First-principles data

compound; system; theory; remark; hafnium 4f7/2 core-electron binding energy shift (ΔCEBE) from the same level in the substrate [eV]
(-111) face of monoclinic-phase HfO2 hydroxylated to 2.3 terminal and 2.3 bridging OH nm⁻² with 2.3 coadsorbed H2O nm⁻²; "surface Hf atom (bonded to 6 O, and to O of the adsorbate; 1.9 Å below the adsorbate-free surface's top heavy atom) beside reacted acetylacetone (enol) (split into C5H7O2 (on Hf) and H (on O)), 0.76 nm⁻² coverage"; PBEsol ΔSCF on r²SCAN+rVV10 geometries; "its lab check passed, but had no case like this; other products may be lower; less sure for a transition metal in a compound"; 0.27